Simulation summary

Q: What does LDA give for O-deficient, Lu-doped monoclinic ZrO2 (P21/c), 6.25% of cation sites holding Lu and 1.56% of O sites empty for charge neutrality (clamped to the polar phase's (001) plane at 0% biaxial strain, in its own lowest orientation, one quasi-random Zr30Lu2O63 cell) (remark: not checked against measurements)?
A: The shortest pseudocubic lattice parameter is 5.026 Å, the bpc (apc ≤ bpc ≤ cpc) is 5.215 Å and the longest pseudocubic axis is 5.251 Å.

Task: estimate the r2SCAN-D4//ωB97X-D3(BJ) result for the gas-phase ion-pair formation e⁻ + PH2(CF3) → PH(CF3)⁺ (rearranged) + H⁻ + e⁻ (remark: not checked against measurements).
Answer: thermochemical threshold at 0 K 11.03 eV

Q: What does PBEsol give for the Σ3 (110) twist grain boundary in fcc Ag (remark: the same calculation in r2SCAN missed its lab check; a lower structure may exist)?
A: The grain boundary energy is 0.561 J/m2.

Task: estimate the transition-state theory with Eckart tunneling on r2SCAN-D4//ωB97X-D3(BJ) result for the gas-phase oxidative addition CoCp(CO) + H2 → CoH2Cp(CO) (remark: the same calculation in ωB97M-V missed its lab check on rates; needs a change of spin, so may be far slower; overstated, as the saddle lies below the reactants; may be far slower at low pressure; a path in another spin may be far faster).
Answer: common logarithm of the limiting high-pressure second-order rate constant in cm³/(molecule·s) at 100 °C via the singlet pathway -8.8, common logarithm of the limiting high-pressure second-order rate constant in cm³/(molecule·s) at 200 °C via the singlet pathway -8.8, common logarithm of the limiting high-pressure second-order rate constant in cm³/(molecule·s) at 300 °C via the singlet pathway -8.8 and common logarithm of the limiting high-pressure second-order rate constant in cm³/(molecule·s) at 400 °C via the singlet pathway -8.9

Q: What does LAK on r2SCAN geometries give for an In atom (with a share of the trapped electrons; neighbours O at 2.19, 2.25 and 2.28 Å; nearest metal In at 2.80 Å; 1.86 Å from the defect) at an O vacancy (charge 0; the missing O was bonded to 2 In and 1 Ga; nearest metals In at 1.9 Å, In at 1.9 Å, Ga at 3.0 Å, In at 3.1 Å and Ga at 3.5 Å) in amorphous InGaZnO4 (remark: such values missed their lab check, which had only other elements; a learned potential made the glass)?
A: The ¹¹⁵In quadrupolar coupling constant C_Q is -329 MHz and the electric field gradient asymmetry parameter is 0.24.

Q: What does r2SCAN+rVV10 give for a surface W atom (bonded to 10 W, and to N of the adsorbate; 0.1 Å above the adsorbate-free surface's top heavy atom; one of 2 alike) beside the adsorbed product of the step SiMe3* → SiMe2* + Me* (earlier: SiMe3(NMe2) dissociates at its bond to NMe2) on adsorbate-free W(110) (coverage 0.88 per nm²) (remark: the product may have lower forms)?
A: The minimum W–W bond length is 2.68 Å, the longest W-W bond distance is 3.25 Å and the W–N bond length to the adsorbate is 2.21 Å.

Task: estimate the one-shot HSE06 on r2SCAN+rVV10 orbitals and geometries result for a free-standing (010) film of 8 cation layers cut from monoclinic (P21/c) HfO2 (bare) (remark: not checked against measurements; the k-mesh can miss a band edge).
Answer: ionization energy averaged over both surfaces 9.04 eV, electron affinity χ (two-surface average) 3.49 eV and calculated bandgap (counting any surface states) 5.55 eV

Task: estimate the ωB97M-V//PBE0-D3(BJ) result for gaseous TaMe.
Answer: energy of the quintet relative to the triplet 43.0 kJ/mol and triplet → BS singlet spin-state energy ΔE 32.3 kJ mol⁻¹

Task: estimate the rev-vdW-DF2//r2SCAN+rVV10 result for amorphous Al2O3 bearing 7.2 OH per nm², with adsorbed MoOCl4 (coverage 0.90 per nm², intact) (remark: not checked against measurements; one small patch, and a learned potential made the glass; the surface is metastable, as it has a lower form).
Answer: energy of adsorption, negative when adsorption is favorable -1.37 eV

Task: estimate the r2SCAN on r2SCAN+rVV10 geometries result for a surface Si atom (bonded to F and 2 Si, and to F of the adsorbate; 1.4 Å below the adsorbate-free surface's top heavy atom; one of 2 alike) beside reacted XeF2 (split into Xe (with no bond to the surface) and 2 × F (on Si)) on F/Si(100)-(2×1) (1 ML, one F per dimer atom) (coverage 0.85 per nm²) (remark: other products may be lower).
Answer: ground-state Bader charge of Si 1.48 e and Bader charge on core-ionised Si, counting the hole's positive charge 0.92 e

Q: What does r2SCAN give for an In atom (bonded to 6 O; 2.25 Å from the defect) at an O vacancy holding one H (charge +1; as H on metal; the missing O was bonded to 1 In and 2 Ga; nearest metals Ga at 1.7 Å, Ga at 1.9 Å, In at 2.2 Å, Ga at 3.4 Å and In at 3.4 Å) in amorphous In-Ga-Zn-O (In:Ga:Zn = 1:4:1) (remark: such values missed their lab check, which had only other elements; a learned potential made the glass; the sign means little, as η is near 1)?
A: The ¹¹⁵In quadrupolar coupling constant C_Q is 171 MHz and the electric field gradient asymmetry parameter is 0.99.

Task: estimate the r2SCAN result for Al_Ru substitutional defect in amorphous Ru50Ti50 (mean over sites) (remark: a learned potential made the glass).
Answer: Bader charge of Al 0.81 e, Al Bader volume 11.4 Å3, μ(Al) 0.0 Bohr magnetons and minimum interatomic distance to Al 2.50 Å